First-principles data

According to DFT-PBEsol, MoGeO2 (No. 166) (under uniaxial strain of -3% in the [11-20] direction) has a theoretical energy band gap of 0.0 eV.

According to HISS, Ag2CdGeSe4 (No. 121) (with the lattice vectors of Ag2CdSnSe4) has a theoretical energy band gap of 1.1 eV.

According to PBE0, VSnO4 (No. 65) has a theoretical energy band gap of 3.5 eV.

According to DFT-HSE06, Cs2AgBiCl6 double perovskite (No. 225) (ε_biax = -2.4% in the (001) plane, all other strains zero) has a theoretical energy band gap of 2.6 eV. In experiments on unstrained Cs2AgBiCl6 (double perovskite, Fm-3m), the band gap is 2.77 eV.